First-principles data

With MACE-MPA-0 (machine-learned potential), we obtain for orthorhombic RuNi3Cu4 (space group Cmm2) an arithmetic mean of the Voigt and Reuss shear moduli of 66.06 GPa, an E_Hill of 174.7 GPa, a Poisson's ratio from the Hill-averaged bulk and shear moduli of 0.322, a speed of sound (longitudinal, polycrystalline) of 5.210 km s⁻¹, a polycrystalline transverse sound velocity of 2.670 km s⁻¹ and a θ_D from elastic constants of 390.0 K.
With PET-OMat-S (machine-learned potential), we obtain for Y4PdAl3 (space group Pmm2) an arithmetic mean of the Voigt and Reuss shear moduli of 28.55 GPa, an E_Hill of 74.42 GPa, a Poisson's ratio from the Hill-averaged bulk and shear moduli of 0.303, a speed of sound (longitudinal, polycrystalline) of 4.664 km s⁻¹, a polycrystalline transverse sound velocity of 2.477 km s⁻¹ and a θ_D from elastic constants of 284.8 K.
Calculations on trigonal Rb2ReF6 (space group P-3m1) (lattice parameters set to K2ReF6 values) with SevenNet-0+D3(BJ) (machine-learned potential) yield an arithmetic mean of the Voigt and Reuss shear moduli of 18.68 GPa, an E_Hill of 49.76 GPa, an elastic stiffness c11 of 78.92 GPa, an elastic stiffness c12 of 40.92 GPa, an elastic stiffness c13 of 36.72 GPa and an elastic stiffness c33 of 62.83 GPa.
Calculations on tetragonal Fe3CoPd4 (space group P4/mmm) with EAM (force field) yield an arithmetic mean of the Voigt and Reuss shear moduli of 57.16 GPa, an E_Hill of 155.0 GPa, an elastic stiffness c11 of 274.4 GPa, an elastic stiffness c12 of 109.1 GPa, an elastic stiffness c13 of 160.3 GPa and an elastic stiffness c33 of 205.8 GPa.